Simulation summary

Crystal, Space group, Functional, Remark, Bulk modulus [GPa]
TaNiSi2, I4/mmm, PET-OMat-S (machine-learned potential), -, 164
CoPtCu, "P3m1, no. 156", MACE-MPA-0 (machine-learned potential), not the ground state, 184
YAu3, "Pm-3m, no. 221", DFT-PBEsol, -, 119
As4P3Cl3, "Pc, no. 7", PET-OMAD-S+D3(BJ) (machine-learned potential), -, 8